Crystal; Symmetry; Functional; Maximum atomic magnetic moment μ_max [μ_B]; Saturation magnetic polarisation Js [T]; Fermi-level spin polarization magnitude [%]; Lowest energy among non-FM spin configurations, referenced to FM [meV per magnetic atom]
V3Mo2O12; Pbcn; r2SCAN; 0.56; 0.13; 98; 22